Calculated properties

* unsupported (001) nanosheet comprising 6 cationic layers of m-ZrO2 (P21/c), 2×1 cell, bare faces, 2 aluminum in place of zirconium and 1 oxygen vacancy per 54 Å² cell, dopants in the first cation layer from the surface: one-shot HSE06 on r2SCAN+rVV10 orbitals and geometries (remark: the same calculation in r2SCAN+rVV10 missed its lab check; the doped film is only metastable with the dopants in the middle) segregation energy from the film's middle (negative if favorable) -0.667 eV per Al